Within DFT (PBEsol), a neutral magnesium vacancy in MgCe$_{2}$Si$_{2}$ [P4/mbm] (30-site supercell, all Δμ = 0 relative to the elemental phases) is found to have a formation energy of 1.79 eV.
A neutral Sb interstitial in GaAl2PSb2 [Cm] (30-atom cell, from the pure elements) was studied in r²SCAN+rVV10 (remark: doubtful: it includes the strain energy of another functional's geometry), where its formation energy equals 3.01 eV.
A neutral boron vacancy (site 3 of 3) in rhombohedral iron chlorine boracite (48-site supercell, all Δμ = 0 relative to the elemental phases) was studied in r²SCAN+rVV10, where its formation energy equals 5.50 eV.
A neutral indium-on-gallium antisite defect (site 1 of 3) in InGa$_{5}$P$_{6}$ [R3] (24-site supercell, all Δμ = 0 relative to the elemental phases) was studied in r2SCAN meta-GGA, where its formation energy equals 0.38 eV.
Within r2SCAN meta-GGA, a neutral aluminum-on-manganese antisite defect in MnCu$_{4}$ZnAl$_{2}$ [P4/mmm] (32-site supercell, all Δμ = 0 relative to the elemental phases) (remark: doubtful: it includes the strain energy of another functional's geometry) is found to have a formation energy of 0.11 eV.
A neutral selenium interstitial in Ba$_{3}$MgY$_{3}$Se$_{8}$ [R-3m] (30-site supercell, all Δμ = 0 relative to the elemental phases) was studied in r2SCAN meta-GGA, where its formation energy equals 0.48 eV.
A neutral bromine vacancy (site 2 of 2) in PtBr$_{2}$I$_{2}$ [P-1] (30-site supercell, all Δμ = 0 relative to the elemental phases) was studied in r2SCAN meta-GGA (remark: doubtful: it includes the strain energy of another functional's geometry), where its formation energy equals 1.00 eV.
A neutral barium-on-uranium antisite defect in Ba$_{2}$CaUO$_{6}$ [P2$_{1}$/c] (40-site supercell, all Δμ = 0 relative to the elemental phases) was studied in r2SCAN meta-GGA (remark: doubtful: it includes the strain energy of another functional's geometry), where its formation energy equals 14.55 eV.
A neutral palladium-on-iron antisite defect (next to 8 Co and 4 Fe) in Fe$_{3}$Co$_{7}$Pd$_{2}$ [Pmmm] (36-site supercell, all Δμ = 0 relative to the elemental phases) was studied in DFT (PBEsol), where its formation energy equals 0.15 eV.
A neutral platinum-on-hafnium antisite defect (site 1 of 2) in a sheet of Hf$_{3}$PtS$_{8}$ (36-site supercell, all Δμ = 0 relative to the elemental phases) was studied in r2SCAN meta-GGA, where its formation energy equals 4.21 eV.
A neutral antimony vacancy (site 3 of 3) in In$_{5}$GaSb$_{6}$ [P1] (36-site supercell, all Δμ = 0 relative to the elemental phases) was studied in r2SCAN meta-GGA (remark: doubtful), where its formation energy equals 2.66 eV.
A neutral indium vacancy in AgHg$_{2}$InSe$_{4}$ [I-42m] (32-site supercell, all Δμ = 0 relative to the elemental phases) was studied in r2SCAN meta-GGA, where its formation energy equals 4.00 eV.
Within r2SCAN meta-GGA, a neutral nickel vacancy (next to 11 Al and 1 Ni) in Ni$_{3}$Al$_{8}$ [C2/m] (in the aluminum-rich limit, using a cell of 33 atoms) (remark: doubtful: it includes the strain energy of another functional's geometry) is found to have a formation energy of 0.73 eV.
A neutral nickel-on-bismuth antisite defect in Ni$_{2}$In$_{2}$Bi [P3m1] (30-site supercell, all Δμ = 0 relative to the elemental phases) was studied in PET-OMat-S (machine-learned potential), where its formation energy equals -0.13 eV.
Within r2SCAN meta-GGA, a neutral Mn vacancy in LaMn2Al2C [P4/mmm] (24-atom cell, from the pure elements) (remark: doubtful: the cell may not be fully relaxed) is found to have a formation energy of 1.55 eV.
Within r²SCAN+D3(BJ), a neutral tellurium interstitial in MgCd$_{5}$Te$_{6}$ [R3] (24-site supercell, all Δμ = 0 relative to the elemental phases) is found to have a formation energy of 1.57 eV.
A neutral Nb vacancy (next to 8 Nb) in Nb5W [Cmmm] (24-atom cell, W-rich) was studied in HSE06 hybrid DFT (remark: doubtful: it includes the strain energy of another functional's geometry), where its formation energy equals 3.14 eV.
Within DFT-LDA, a neutral mercury vacancy (site 1 of 3) in CdHg$_{3}$ZnTe$_{5}$ [Cm] (30-site supercell, all Δμ = 0 relative to the elemental phases) (remark: doubtful: it includes the strain energy of another functional's geometry) is found to have a formation energy of 2.02 eV.
Within r²SCAN+rVV10, a neutral potassium interstitial in TlSe-type KInS$_{2}$ (32-site supercell, all Δμ = 0 relative to the elemental phases) is found to have a formation energy of 2.44 eV.
Within SevenNet-0 (machine-learned potential), a neutral hafnium vacancy (next to 6 Te) in HfZrSe$_{2}$Te$_{2}$ [P3m1] (48-site supercell, all Δμ = 0 relative to the elemental phases) (remark: doubtful: it includes the strain energy of another functional's geometry) is found to have a formation energy of 2.95 eV.
Within PET-OMat-S (machine-learned potential), a neutral tantalum vacancy in Ta$_{2}$VPd$_{9}$ [P4/mmm] (24-site supercell, all Δμ = 0 relative to the elemental phases) (remark: not the ground state) is found to have a formation energy of 1.01 eV.
Within HSE06 hybrid DFT, a neutral palladium vacancy (site 3 of 4) in HfPd$_{9}$Sn$_{2}$ [P4/mmm] (24-site supercell, all Δμ = 0 relative to the elemental phases) (remark: doubtful: it includes the strain energy of another functional's geometry) is found to have a formation energy of 1.68 eV.
Within AM05, a neutral indium vacancy (site 5 of 7) in In$_{7}$GaAsSb$_{7}$ [P1] (48-site supercell, all Δμ = 0 relative to the elemental phases) (remark: doubtful: it includes the strain energy of another functional's geometry) is found to have a formation energy of 2.78 eV.
Within DFT (PBEsol), a neutral aluminum vacancy (site 1 of 6) in GaAl$_{6}$N$_{3}$P$_{4}$ [R3m] (42-site supercell, all Δμ = 0 relative to the elemental phases) is found to have a formation energy of 3.68 eV.
A neutral Ni vacancy (next to 6 Fe, 2 Ni and 4 Pt) in MnFe4Pt3Ni4 [Pmmm] (48-atom cell, from the pure elements) was studied in MACE-MPA-0 (machine-learned potential), where its formation energy equals 1.65 eV.
Within rVV10, a neutral lithium interstitial defect in RbO$_{8}$ [P4/mmm] (in the rubidium-rich limit, using a cell of 36 atoms) is found to have a formation energy of -2.24 eV.
A neutral indium-on-palladium antisite defect in HfPdIn$_{2}$ [P4/mmm] (32-site supercell, all Δμ = 0 relative to the elemental phases) was studied in WC (remark: doubtful: it includes the strain energy of another functional's geometry), where its formation energy equals 2.03 eV.
Within HSE06 hybrid DFT, a neutral Rb vacancy in RbHg2InTe4 [I222] (32-atom cell, from the pure elements) (remark: doubtful: it includes the strain energy of another functional's geometry) is found to have a formation energy of 3.83 eV.
Within DFT (PBEsol), a neutral Ga vacancy (site 2 of 6) in Ga6PAs2Sb3 [P1] (24-atom cell, from the pure elements) (remark: doubtful) is found to have a formation energy of 1.70 eV.
A neutral selenium vacancy (site 2 of 5) in Ti$_{2}$Sn$_{2}$SSe$_{7}$ [P1] (36-site supercell, all Δμ = 0 relative to the elemental phases) was studied in PET-OMat-S (machine-learned potential) (remark: doubtful: it includes the strain energy of another functional's geometry), where its formation energy equals 0.10 eV.
A neutral In vacancy (site 2 of 5) in In8N3As5 [Pmm2] (32-atom cell, from the pure elements) was studied in r²SCAN+D3(BJ), where its formation energy equals 3.87 eV.
A neutral hydrogen interstitial defect in NbWCo$_{4}$ [P-3m1] (36-site supercell, all Δμ = 0 relative to the elemental phases) was studied in HSE06 hybrid DFT (remark: doubtful: it includes the strain energy of another functional's geometry), where its formation energy equals 0.00 eV.